Calculated properties

compound	space group	functional	modulus of rigidity (Hill average) [GPa]	modulus of elasticity (Hill average) [GPa]	Poisson's ratio from the Hill-averaged bulk and shear moduli	polycrystalline longitudinal sound velocity [km s⁻¹]	v_t (polycrystal) [km s⁻¹]	elastic Debye temperature θ_D [K]
Pb3Cd2S2Te3	Cm	PET-OMAD-S (machine-learned potential)	19.21	50.68	0.319	3.045	1.569	173.2